When cubic ordered Al0.75Ga0.25N (P-43m, #215) is calculated with DFT (r2SCAN), the GH is 125.7 GPa, the Young's modulus E in the Hill approximation is 313.9 GPa, the max. Γ phonon freq. (computed cell) is 725.8 cm⁻¹, the energy relative to the composition-weighted average of GaN and AlN in their F-43m forms is 0.169 meV/atom, the VRH Poisson's ratio is 0.248 and the empirical-model Hv is 18.98 GPa.

When NbZrTa2Ge2 (I4mm) is calculated with PET-MAD-S 1.6 (machine-learned potential), the GH is 41.74 GPa, the Young's modulus E in the Hill approximation is 114.6 GPa, the elastic tensor component C11 is 177.0 GPa, the elastic tensor component C12 is 173.5 GPa, the elastic tensor component C13 is 80.86 GPa and the elastic tensor component C33 is 324.9 GPa.

When cubic NaLaAuAs (F-43m, #216) is calculated with DFT (PBEsol), the GH is 24.85 GPa, the Young's modulus E in the Hill approximation is 65.66 GPa, the elastic tensor component C11 is 104.8 GPa, the elastic tensor component C12 is 39.39 GPa and the elastic tensor component C44 is 20.65 GPa.

We ran PET-OMat-S (machine-learned potential) on triclinic CsMgBeCl5 (P1, #1) and found that its GH is 4.91 GPa, its Young's modulus E in the Hill approximation is 12.05 GPa, its max. Γ phonon freq. (computed cell) is 620.5 cm⁻¹, its energy relative to the composition-weighted average of CsBe2Cl5 and CsMg2Cl5 in their C2 forms is -4.383 meV/atom, its VRH Poisson's ratio is 0.228 and its polycrystalline P-wave velocity is 2.474 km/s.

We ran PET-MAD-S 1.6 (machine-learned potential) on rhombohedral CGeSi8 (R3m, #160) and found that its GH is 58.69 GPa, its Young's modulus E in the Hill approximation is 146.5 GPa, its elastic tensor component C11 is 168.6 GPa, its elastic tensor component C12 is 58.13 GPa, its elastic tensor component C13 is 49.86 GPa and its elastic tensor component C33 is 222.8 GPa.

We ran DFT (PBEsol) on tetragonal AgIn2AsTe2 (I-4m2, #119) and found that its GH is 16.99 GPa, its Young's modulus E in the Hill approximation is 45.59 GPa, its elastic tensor component C11 is 74.72 GPa, its elastic tensor component C12 is 27.84 GPa, its elastic tensor component C13 is 40.76 GPa and its elastic tensor component C33 is 63.62 GPa.

We ran DFT (LDA) on tetragonal ordered GaP0.25As0.25Sb0.5 (P-4m2, #115) and found that its GH is 38.09 GPa, its Young's modulus E in the Hill approximation is 95.59 GPa, its elastic tensor component C11 is 120.9 GPa, its elastic tensor component C12 is 28.26 GPa, its elastic tensor component C13 is 46.40 GPa and its elastic tensor component C33 is 101.0 GPa.

We ran DFT (PBEsol) on tetragonal BaGa2SiN4 (I-42m, #121) and found that its GH is 59.48 GPa, its Young's modulus E in the Hill approximation is 157.0 GPa, its elastic tensor component C11 is 237.4 GPa, its elastic tensor component C12 is 119.5 GPa and its elastic tensor component C13 is 121.0 GPa.

When tetragonal La2MgO2 (I4/mmm, #139) is calculated with SevenNet-l3i5 (machine-learned potential), the GH is 11.74 GPa, the Young's modulus E in the Hill approximation is 32.45 GPa, the elastic tensor component C11 is 73.54 GPa, the elastic tensor component C12 is 61.72 GPa, the elastic tensor component C13 is 43.07 GPa and the elastic tensor component C33 is 38.96 GPa.

We ran DFT (PBEsol) on cubic CsVF3 and found that its GH is 39.88 GPa, its Young's modulus E in the Hill approximation is 102.0 GPa, its largest local magnetic moment (spin contribution) is 2.526 μB, its VRH Poisson's ratio is 0.279, its polycrystalline P-wave velocity is 4.965 km/s and its transverse sound velocity vt of the polycrystalline aggregate is 2.749 km/s.

When orthorhombic ordered HfPTe0.5Se0.5 (Imm2, #44) is calculated with PET-OMat-S (machine-learned potential), the GH is 53.84 GPa, the Young's modulus E in the Hill approximation is 134.3 GPa, the VRH Poisson's ratio is 0.247, the polycrystalline P-wave velocity is 4.330 km/s, the transverse sound velocity vt of the polycrystalline aggregate is 2.510 km/s and the ΘD (elastic) is 304.2 K.

When orthorhombic scandium niobate (Pnc2, #30) is calculated with PET-OMAD-S (machine-learned potential), the GH is 64.08 GPa, the Young's modulus E in the Hill approximation is 169.1 GPa, the VRH Poisson's ratio is 0.319, the polycrystalline P-wave velocity is 7.067 km/s, the transverse sound velocity vt of the polycrystalline aggregate is 3.640 km/s and the ΘD (elastic) is 536.9 K.

We ran MACE-MPA-0 (machine-learned potential) on tetragonal AuPdCuSn (I-4m2, #119) and found that its GH is 19.24 GPa, its Young's modulus E in the Hill approximation is 54.55 GPa, its elastic tensor component C11 is 125.3 GPa, its elastic tensor component C12 is 94.37 GPa, its elastic tensor component C13 is 106.0 GPa and its elastic tensor component C33 is 142.5 GPa.

When hexagonal TaV2C3 (P-6m2, #187) is calculated with SevenNet-l3i5 (machine-learned potential), the GH is 149.3 GPa, the Young's modulus E in the Hill approximation is 383.4 GPa, the elastic tensor component C11 is 492.4 GPa, the elastic tensor component C12 is 238.1 GPa, the elastic tensor component C13 is 118.0 GPa and the elastic tensor component C33 is 740.6 GPa.

When orthorhombic Cs2HgClBr3 (Immm, #71) is calculated with PET-OMAD-S (machine-learned potential), the GH is 6.23 GPa, the Young's modulus E in the Hill approximation is 16.55 GPa, the VRH Poisson's ratio is 0.328, the polycrystalline P-wave velocity is 2.271 km/s, the transverse sound velocity vt of the polycrystalline aggregate is 1.149 km/s and the ΘD (elastic) is 114.8 K.

We ran SevenNet-l3i5+D3(BJ) (machine-learned potential) on Sr2SnPbO6 (Cm) and found that its GH is 27.99 GPa, its Young's modulus E in the Hill approximation is 76.66 GPa, its max. Γ phonon freq. (computed cell) is 622.5 cm⁻¹, its energy relative to the composition-weighted average of SrSnO3 and SrPbO3 in their C2/m forms is 4.834 meV/atom, its VRH Poisson's ratio is 0.369 and its polycrystalline P-wave velocity is 4.660 km/s.